| formula | space group | method | result | measured |
|---|---|---|---|---|
| scheelite-type SrMoO4 | I41/a | r2SCAN+rVV10 | density 4.77 g/cm³; energy above competing phases -247 meV/atom; cohesive energy 6.03 eV/atom | density = 4.701 g/cm³ (tetragonal, 298 K) |
| CuMg2GaS4 | No. 121 | r2SCAN+rVV10 | density 3.16 g/cm³; energy above competing phases 53 meV/atom; cohesive energy 4.03 eV/atom | - |
| TiV3Ga2C2 | No. 156 | r2SCAN | density 6.21 g/cm³; energy above competing phases 2 meV/atom; cohesive energy 5.60 eV/atom; states at Fermi level 0.44 per eV per atom | - |
| PuIr3B2 | No. 191 | r2SCAN | density 17.30 g/cm³; energy above competing phases -3 meV/atom; cohesive energy 6.84 eV/atom; states at Fermi level 0.32 per eV per atom | - |